wurtzite AlN with Sc on 16.7% of the cation sites, stress-free, one quasi-random Al40Sc8N48 cell / r²SCAN+rVV10 / mean Bader charge of Al 2.50 e / mean Bader charge of Sc 1.89 e / mean Bader charge of N -2.40 e
phosphosilicate glass (P/Si molar ratio 0.125, simulated as Si32P4O74), one H2O molecule, closest guest–host pair H···O at 1.61 Å, in one cell's bottleneck, bounded by a ring of 9 Si, 2 P and 11 O and centred 1.54 Å from the nearest atom of the glass without the guest / r²SCAN+rVV10 (remark: the glass is a bond-switching model) / length of the hop over the barrier 3.7 Å / largest net move of an atom of the glass in the hop over the barrier 0.6 Å / barrier of that single hop from its shallower side (at coarser settings) 0.61 eV / barrier of that single hop from its deeper side (at coarser settings) 0.75 eV
Ru(0001), with a quarter layer of O in hcp hollows (2×2), after adsorbing 11.9 Cl per nm², reaction Cl(g) → Cl(surface), 1.01 nm² cell / rev-vdW-DF2//r²SCAN+rVV10 (remark: r2SCAN+rVV10 missed its lab check; a rebuilt layer, which a real surface needn't reach) / mean reaction energy (from zero up to this coverage) -2.67 eV
a-SiO2 (1 OH per 6 Si, Si36O75H6 supercell), reaction Si-OH + H2O → Si-OH + H2O of one molecule with one Si-OH bond, at one 1.62 Å bond in a linkage with Si–O–H angle 114°, chosen for a low saddle-point energy, nearest neighbours 4 O for the attacked Si and 1 H plus 1 Si for the leaving O / r²SCAN+rVV10 (remark: not checked against measurements; the glass is a bond-switching model) / energy of the molecule beside the bond before it reacts (relative to the free gas and the empty glass) -0.85 eV
adsorbed BHI2 on Mo(110) / detailed balance with unit sticking on r²SCAN+rVV10//rev-vdW-DF2 (remark: the same calculation in rev-vdW-DF2 missed its lab check on binding energies; some starts fell apart, so it may be short-lived) / log10 of the desorption rate constant in s⁻¹ (200 °C) 0.9 / log10 of the desorption rate constant in s⁻¹ (300 °C) 3.6 / log10 of the desorption rate constant in s⁻¹ (400 °C) 5.4
the first transition state in the aqueous cleavage of the Si-C bond of Si(NH2)3-CH2SiH3 (a cluster model of SiCN) by HF2⁻, 3 further explicit waters, etchant at 1 mol/L, associative path; at this point: Si-F forms / B3LYP-D4/C-PCM / Si-C distance (bond to the leaving group) 1.882 Å / magnitude of the imaginary frequency 142 cm-1 / Si-F distance (forming bond) 2.335 Å / angle between the forming bond and the bond to the leaving group 174 degrees
amorphous GaZnO_x (Ga/Zn = 5/1), H atom (neighbours Ga at 1.55 Å (which has 3 O), Ga at 2.18 Å (3 O); nearest O at 2.46 and 2.74 Å) at an O vacancy holding one H (charge 0; as H on metal; the missing O was bonded to 3 Ga; nearest metals Ga at 1.7 Å, Ga at 1.8 Å, Ga at 2.0 Å, Ga at 3.2 Å and Ga at 3.5 Å) / LAK on r²SCAN geometries (remark: a learned potential made the glass; this form is never the stable one in HSE06) / net s spin on the atom (in its PAW sphere) 0.028 electrons
a shorted capacitor of polar (Pca21) Hf0.5Zr0.5O2 (111) between Rh(111) electrodes, 6 cation planes thick, ordered alloy, fcc Rh strained to fit the film, abrupt single-domain model, polarization counted from cubic fluorite, polarized from bottom to top, with one O vacancy just under cation plane 2 from the bottom (by its place in the cubic fluorite), on a site that is threefold in the bulk, one per 45 Å², neutral cell, planes counted from the interface that the polarization points away from / r²SCAN+rVV10 (remark: not checked against measurements; the defect is spread over several sites) / defect-induced band shift relative to the Fermi level in cation plane 1 -0.32 eV / defect-induced band shift relative to the Fermi level in cation plane 2 -0.31 eV / defect-induced band shift relative to the Fermi level in cation plane 3 -0.28 eV / defect-induced band shift relative to the Fermi level in cation plane 4 -0.13 eV / defect-induced band shift relative to the Fermi level in cation plane 5 -0.08 eV / defect-induced band shift relative to the Fermi level in cation plane 6 -0.03 eV
amorphous In-Ga-Zn oxide (In:Ga:Zn = 3:1:2), nearest metal to an H on metal at an O vacancy holding one H (charge -1; with two electrons trapped on metals) / HSE06 on r²SCAN geometries (remark: such values missed their lab check; a learned potential made the glass; some sites may ionize in a larger cell; most sites are probably less stable than at charge +1) / size of the quadrupole coupling C_Q of ⁶⁷Zn (mean over 4 sites where that is Zn) 19.5 MHz / size of the quadrupole coupling C_Q of ⁶⁷Zn (lowest of 4 sites where that is Zn) 15.4 MHz / size of the quadrupole coupling C_Q of ⁶⁷Zn (highest of 4 sites where that is Zn) 22.3 MHz / scatter (1σ) of the size of the quadrupole coupling C_Q of ⁶⁷Zn (over 4 sites where that is Zn) 2.9 MHz
a-SiO2 with a surface OH coverage of 4.1 per nm², reaction O-H* + Ru(chd)(CO)3 → O-Ru(CO)3(chd·H)* (Ru(chd)(CO)3 = tricarbonyl(1,3-cyclohexadiene)ruthenium) at a full inhibitor layer of acetic acid (bound by AcOH + OH* → C2H3O2* + H2O; 3.4 per nm²), less one molecule per cell,, supercell area of 1.45 nm² / rev-vdW-DF2//r²SCAN+rVV10 (remark: not checked against measurements; one patch of a glass that a learned potential made; the slab has a lower form) / reaction energy (from the separated reactants to the adsorbed products) 0.10 eV
bixbyite In2O3 (Ia-3), Li on In's site, on the 24d site with 6 O neighbours at a mean 2.19 Å / r²SCAN with HSE06 band edges (remark: a further charge may be stable) / highest stable charge 0.00 e / lowest stable charge -2 e
WOF2(ads) on Si-terminated WSi2(112), tetragonal phase / detailed balance with unit sticking on optB88-vdW//rev-vdW-DF2 (remark: the same calculation in rev-vdW-DF2 missed its lab check on binding energies; some starts fell apart, so it may be short-lived) / log10 of the desorption rate constant in s⁻¹ (200 °C) -17.3 / log10 of the desorption rate constant in s⁻¹ (300 °C) -11.1 / log10 of the desorption rate constant in s⁻¹ (400 °C) -6.8
wurtzite aluminium nitride (#186), Li_Al-V_N complex, lowest-energy configuration for each charge state / r²SCAN (remark: not checked against measurements) / relaxation volume (charge +1, Fermi level at the valence band top) 8.2 Å³ / relaxation volume (charge +1, Fermi level at the conduction band bottom) 15.0 Å³ / slope of the formation energy with tensile biaxial strain in the (001) plane (charge +1, Fermi level at the valence band top) -113 meV/% / slope of the formation energy with tensile strain under uniaxial stress along [100] (charge +1, Fermi level at the valence band top, minimum over orientations) -52 meV/% / slope of the formation energy with tensile strain under uniaxial stress along [100] (charge +1, Fermi level at the valence band top, maximum over orientations) -34 meV/%
InGaZnO4 in the amorphous state, O atom (bonded to 2 In and 1 Ga; 2.60 Å from the defect) at an O vacancy holding one H (charge -1; as H on metal; the missing O was bonded to 3 In and 1 Zn; nearest metals In at 2.1 Å, Zn at 2.3 Å, In at 2.5 Å, In at 2.8 Å and Ga at 3.0 Å) / r²SCAN (remark: such values missed their lab check; a learned potential made the glass; it may ionize in a larger cell; metals trap two of the electrons, and in HSE06 such forms are almost never as stable as charge +1; includes a lasting rearrangement of the glass) / quadrupole coupling C_Q of ¹⁷O 6.12 MHz / field-gradient asymmetry η 0.35
reaction SiCl* → Cl* + Si* on Si-terminated C49-TiSi2(021) (axes a < c < b) / harmonic transition-state theory on optB88-vdW//rev-vdW-DF2 (remark: the same calculation in rev-vdW-DF2 missed its lab check on barriers) / log10 of the forward rate constant in s⁻¹ (200 °C) 4.7 / log10 of the forward rate constant in s⁻¹ (300 °C) 6.0 / log10 of the forward rate constant in s⁻¹ (400 °C) 7.0 / log10 of the backward rate constant in s⁻¹ (300 °C, per site at unit coverages) 4.1
Br⁻ formation from gas-phase YBr by electron attachment with loss of atomic Y / PBE0-D3(BJ)//ωB97X-D3(BJ) (remark: not checked against measurements; an atom's spin-orbit lowering may be too small) / thermochemical threshold energy at 0 K 1.19 eV